{"formula": "Sb5O7I", "sg": "P21/c", "xc": "GGA-PBE", "length of lattice vector a [Å]": 7.100, "b [Å]": 13.308, "lattice constant c [Å]": 13.901, "interaxial angle β [deg]": 122.38}